monoclinic Al2 Au8 Mg1 [C2/m] by GGA-PBEsol => shortest interatomic distance 2.644 Å
monoclinic La3 P1 Se2 [C2/m] by r²SCAN => shortest interatomic distance 2.962 Å
monoclinic O6 Th1 Ti1 Zr1 [Cm] by HSE => shortest interatomic distance 1.845 Å
monoclinic Ag1 As2 [P2₁/c] by GGA-PBEsol => shortest interatomic distance 2.443 Å